Simulation summary

At the harmonic transition-state theory on rev-vdW-DF2 level, CH2C(C)O* → CHC(C)O* + H* on Mo(110) (remark: this method missed its lab check on barriers) shows a log10 kf(200 °C) in s⁻¹ of 4.0, a log10 kf(300 °C) in s⁻¹ of 5.5, a log10 kf(400 °C) in s⁻¹ of 6.7 and a log10 of the site-normalized backward rate constant in s⁻¹ at unit coverages, 300 °C of 4.9.

At the harmonic transition-state theory on optB88-vdW//rev-vdW-DF2 level, the reaction Ru(tmm)(CO)3* → Ru(tmm)(CO)2* + CO* on Ru(0001) precovered with 10.1 O per nm² (1.59 nm² cell, tmm: trimethylenemethane) (remark: the same calculation in rev-vdW-DF2 missed its lab check on clean surfaces' barriers; may be too fast, as any rise to the separated fragments isn't counted) shows a log10 kf(200 °C) in s⁻¹ of 9.9, a log10 kf(300 °C) in s⁻¹ of 10.4, a log10 kf(400 °C) in s⁻¹ of 10.8 and a log10(reaction probability per collision from the gas) at 300 °C, site blocking by the layer ignored of 0.0.

At the harmonic transition-state theory on RPBE//rev-vdW-DF2 level, the dissociation step *RhCl(CO)2 → *RhCl(CO) + *CO on the (111) facet of Rh shows a log10 kf(200 °C) in s⁻¹ of 10.4, a log10 kf(300 °C) in s⁻¹ of 10.9, a log10 kf(400 °C) in s⁻¹ of 11.2, a log10 of the site-normalized backward rate constant in s⁻¹ at unit coverages, 300 °C of 6.9 and a log10 γ at 300 °C, γ = reaction probability per gas-surface collision of 0.0.

According to harmonic transition-state theory on r²SCAN+rVV10//rev-vdW-DF2, the reaction Al(N(CH3)2)2(EtCp)* → Al(N(CH3)2)(EtCp)* + N(CH3)2* on Al/Ir-terminated IrAl(110) (remark: the same calculation in rev-vdW-DF2 missed its lab check on barriers) has a log10 kf(200 °C) in s⁻¹ of 1.3, a log10 kf(300 °C) in s⁻¹ of 3.4, a log10 kf(400 °C) in s⁻¹ of 4.9, a log10 of the site-normalized backward rate constant in s⁻¹ at unit coverages, 300 °C of 2.5 and a log10 γ at 300 °C, γ = reaction probability per gas-surface collision of 0.0.

At the harmonic transition-state theory on r²SCAN+rVV10//rev-vdW-DF2 level, the reaction Ir(acac)(CO)2* + O* → Ir(acac)(CO)* + CO2* on Ir(211) (acac: acetylacetonate) (remark: the same calculation in rev-vdW-DF2 missed its lab check on barriers; only an estimate, as no saddle converged) shows a 200 °C forward rate constant per site at unit coverages, log10(k/s⁻¹) of -8.6, a 300 °C forward rate constant per site at unit coverages, log10(k/s⁻¹) of -5.0, a 400 °C forward rate constant per site at unit coverages, log10(k/s⁻¹) of -2.4 and a log10 of the site-normalized backward rate constant in s⁻¹ at unit coverages, 300 °C of 2.5.

At the harmonic transition-state theory on rev-vdW-DF2 level, Al(CH3)Br2 dissociation into AlBr2 and CH3 on the Al-terminated (110) surface of γ-TiAl (remark: this method missed its lab check on barriers) shows a log10 kf(200 °C) in s⁻¹ of 8.9, a log10 kf(300 °C) in s⁻¹ of 9.5, a log10 kf(400 °C) in s⁻¹ of 9.9, a log10 of the site-normalized backward rate constant in s⁻¹ at unit coverages, 300 °C of 11.0 and a log10 γ at 300 °C, γ = reaction probability per gas-surface collision of 0.0.

At the harmonic transition-state theory on optB88-vdW//rev-vdW-DF2 level, splitting of chemisorbed OSiO into adsorbed SiO and an oxygen adatom on Si-terminated C54-type TiSi2(111) (remark: the same calculation in rev-vdW-DF2 missed its lab check on barriers; the surface itself rearranges) shows a log10 kf(200 °C) in s⁻¹ of 8.0, a log10 kf(300 °C) in s⁻¹ of 8.8 and a log10 kf(400 °C) in s⁻¹ of 9.4.

According to harmonic transition-state theory on rev-vdW-DF2, the reaction CH2CNH* → CH2CN* + H* on Ni/Si-terminated NiSi(111) (remark: this method missed its lab check on barriers; the surface itself rearranges) has a log10 kf(200 °C) in s⁻¹ of 0.1, a log10 kf(300 °C) in s⁻¹ of 2.4, a log10 kf(400 °C) in s⁻¹ of 4.0, a log10 of the site-normalized backward rate constant in s⁻¹ at unit coverages, 300 °C of -0.9 and a log10 γ at 300 °C, γ = reaction probability per gas-surface collision of 0.0.

At the harmonic transition-state theory on RPBE//rev-vdW-DF2 level, the reaction Ti(N(CH3)2)4* → Ti(CH3NCH2)(N(CH3)2)3* + H* on Al-terminated Al3Ti(110) (remark: the barrier may be too low, as DFT didn't follow the whole path; the reactant is unbound in this method, so this means little) shows a log10 kf(200 °C) in s⁻¹ of 2.5, a log10 kf(300 °C) in s⁻¹ of 4.4 and a log10 kf(400 °C) in s⁻¹ of 5.8.

According to harmonic transition-state theory on rev-vdW-DF2, the reaction Rh(Me-amd)(CO)2* → Rh(Me-amd)(CO)* + CO* on Si-terminated MnP-type RhSi(011) (axes b < a < c) (Me-amd: N,N'-dimethylacetamidinate) (remark: this method missed its lab check on barriers; the saddle has no imaginary mode on a rigid slab) has a log10 kf(200 °C) in s⁻¹ of 4.9, a log10 kf(300 °C) in s⁻¹ of 6.3, a log10 kf(400 °C) in s⁻¹ of 7.3, a log10 of the site-normalized backward rate constant in s⁻¹ at unit coverages, 300 °C of 4.6 and a log10 γ at 300 °C, γ = reaction probability per gas-surface collision of 0.0.

According to harmonic transition-state theory on optB88-vdW//rev-vdW-DF2, CHCHCHCHCH* → CHCHCHCHC* + H* on W(110) (remark: the same calculation in rev-vdW-DF2 missed its lab check on barriers) has a log10 kf(200 °C) in s⁻¹ of 10.2, a log10 kf(300 °C) in s⁻¹ of 10.8, a log10 kf(400 °C) in s⁻¹ of 11.2 and a log10 of the site-normalized backward rate constant in s⁻¹ at unit coverages, 300 °C of 4.6.

According to harmonic transition-state theory on optB88-vdW//rev-vdW-DF2, the dissociation of adsorbed CH3Cl into adsorbed CH3 and Cl on the Al/Sc-terminated Al3Sc(111) surface (remark: the same calculation in rev-vdW-DF2 missed its lab check on barriers) has a log10 kf(200 °C) in s⁻¹ of 9.0, a log10 kf(300 °C) in s⁻¹ of 9.8, a log10 kf(400 °C) in s⁻¹ of 10.4, a log10 of the site-normalized backward rate constant in s⁻¹ at unit coverages, 300 °C of -5.1 and a log10 γ at 300 °C, γ = reaction probability per gas-surface collision of -0.3.